Simulation summary

Task: estimate the HSE06 result for a vacant chlorine site (Va(Cl)) in AgBi2Se3Cl in P21/m.
Answer: trap level Et − Ev (1+/0) 1.10 eV and trap depth Ec − Et (1+/0) 0.00 eV

Task: estimate the HSE06 result for interstitial bromine diffusion in α-quartz silica in P3221 (+1 charge state).
Answer: Em along [0 0 1] 0.48 eV

Task: estimate the r2SCAN result for the boron-chlorine pair (B(Si)–Cl(C)) in 4H-silicon carbide.
Answer: binding energy Eb ((B(Si)-Cl(C))[2+] formed from B(Si)[1−] + Cl(C)[3+], positive = bound) 3.00 eV, binding energy Eb ((B(Si)-Cl(C))[1+] formed from B(Si)[1−] + Cl(C)[2+], positive = bound) 2.56 eV, binding energy Eb ((B(Si)-Cl(C))[0] formed from B(Si)[1−] + Cl(C)[1+], positive = bound) 2.18 eV and binding energy Eb ((B(Si)-Cl(C))[1−] formed from B(Si)[1−] + Cl(C)[0], positive = bound) 1.65 eV

Q: What does r2SCAN with HSE06 band edges give for the oxygen self-interstitial (O(i)) in CaB4O7 (calcium tetraborate) in Pmn21 (remark: further charges may be stable)?
A: The trap level Et − Ev (1+/0) is 1.61 eV, the trap depth Ec − Et (1+/0) is 6.98 eV, the trap level Et − Ev (0/1−) is 4.15 eV, the trap depth Ec − Et (0/1−) is 4.44 eV, the trap level Et − Ev (1−/2−) is 4.47 eV and the trap depth Ec − Et (1−/2−) is 4.12 eV.